Mo (Im-3m), isotropic in-plane tensile strain, (111) orientation, out-of-plane lattice spacing optimized by DFT (r2SCAN) -> biaxial modulus (at small strain) 403 GPa